Computed values

Compound, Symmetry, Theory, Result
Mg4Pd3Cu, Im-3m, DFT (r2SCAN), volume 16 Å³ per atom
KInSn2Ge3, "Cmc2_1, #36", DFT (r2SCAN), density 5.21 g/cm³; cohesive energy 3.20 eV/atom; states at Fermi level 0.011 per eV per atom